W3Nb (Cmmm, no. 65) by DFT (PBE) -> near-Fermi-level density of states (DOS, window half-width ≈ 0.2 eV) 0.397 states/eV per atom, average band velocity magnitude at E_F 7.438 10⁵ m/s
MoZrSiN (R3m, no. 160) by DFT (LDA) -> near-Fermi-level density of states (DOS, window half-width ≈ 0.2 eV) 0.717 states/eV per atom, average band velocity magnitude at E_F 3.179 10⁵ m/s